Simulation summary

r2SCAN gives Cs2RbHgH5 in I4/mcm a field gradient Vzz (Hg) of -3.82 ×10²¹ V/m², a field gradient's asymmetry (Hg) of 0.00, a quadrupole coupling size (Hg) of 35.8 MHz and a highest NQR line (Hg) of 17.9 MHz.